DFT results

According to MACE-MPA-0 (machine-learned potential), MoWNbTa (I4/mmm) has an atomic volume of 17.0 Å^3/atom. At the GGA-PBEsol level, Al₂Ga₃Sb₅ (R3m) shows a lowest optical-branch frequency at the BZ center (negative for an imaginary mode) of 31.79 1/cm, a lattice thermal conductivity (κxx + κyy + κzz)/3 at 300 K of 28.07 W m⁻¹ K⁻¹, a phonon thermal conductivity perpendicular to the c-axis at 300 K of 29.30 W m⁻¹ K⁻¹ and an orientation-averaged phonon thermal conductivity at 300 K for isotopically pure material of 28.64 W m⁻¹ K⁻¹.